Simulation summary

* CdGaSbS (Pca21, orthorhombic): G0W0 with spin-orbit coupling calculated VBM–CBM gap 1.3 eV
* Ce3GeTe2 (C2/m, monoclinic): r2SCAN+rVV10 heat of formation -1.5 eV/atom
* TiGeSi (13-1) surface (C2/c, monoclinic): r²SCAN E_surf 1.6 J/m²
* Ca26Pb(O2)27 (I4/mmm): HSE calculated VBM–CBM gap 4.7 eV
* Ga2AlSb3 (I-4m2, tetragonal): r2SCAN+rVV10 modulus of rigidity 34 GPa, E-modulus 85 GPa
* ZrGe2 (Cmcm), (021) surface: r²SCAN workfunction 4.7 eV
* Mg7Zn16GeS24 (Pm): r2SCANh calculated band gap in the presence of spin-orbit coupling 2.59 eV, crystallographic density D_x 3.43 g/cm³, formation energy with respect to competing phases 44 meV/atom
* Y4Te2Se (R-3m, rhombohedral): r²SCAN cell volume per atom 29 Å3/atom
* Pb16AuZr15O48 (P1, triclinic): r²SCAN crystallographic density D_x 8.10 g/cm³, formation energy with respect to competing phases 62 meV/atom, cohesive energy of the solid 5.94 eV/atom
* SrCa6O(PO4)4 (R-3m, rhombohedral): TASK calculated direct–fundamental bandgap difference (TASK) 0.00 eV
* Ca2Ni3Si5 (Ibam), (101) surface, no spin: r²SCAN workfunction 3.9 eV
* ordered Hf2In2.5Al0.5 (Cmmm, orthorhombic): r2SCAN+rVV10 crystallographic density D_x 10.26 g/cm³, formation energy with respect to competing phases 133 meV/atom, cohesive energy of the solid 4.55 eV/atom, density of states at the Fermi level 0.41 per eV per atom
* CdIn2SeS3 (Imm2, orthorhombic): r²SCAN calculated VBM–CBM gap 1.4 eV
* Sr16HgZn7P16 (P1, triclinic): HSEsol calculated VBM–CBM gap 1.5 eV
* Ta4Pd3Te16 (401) surface (C2/m, monoclinic): r2SCAN+rVV10 workfunction 4.9 eV
* Na3ScBr6 (P-31c, trigonal): G0W0 with spin-orbit coupling calculated VBM–CBM gap 6.3 eV
* strontium aluminate (Cmcm, orthorhombic): r²SCAN modulus of rigidity 93 GPa, E-modulus 239 GPa
* Mn4RuSi3 (P-31m): r²SCAN heat of formation -0.4 eV/atom
* PtC8S4F12 (P21/c, monoclinic): r2SCAN+rVV10 magnetization M 0.0 μ_B/atom
* Ti2NbSi (Cmcm, orthorhombic): GGA-PBEsol crystallographic density D_x 5.65 g/cm³, formation energy with respect to competing phases 42 meV/atom, density of states at the Fermi level 0.72 per eV per atom
* Al48ZrGe11O96 (C2/m, monoclinic): HSE calculated band gap in the presence of spin-orbit coupling 5.76 eV
* Zr2SiAsTe2 (P-4m2, tetragonal): r²SCAN crystallographic density D_x 6.19 g/cm³, formation energy with respect to competing phases 25 meV/atom, cohesive energy of the solid 4.87 eV/atom, density of states at the Fermi level 0.23 per eV per atom
* Pb2SiO6 (C2/c, monoclinic): r²SCAN modulus of rigidity 17 GPa, E-modulus 46 GPa
* Na4GaTiGe2O8(PO4) (Cc, monoclinic): r²SCAN magnetization M 0.0 μ_B/atom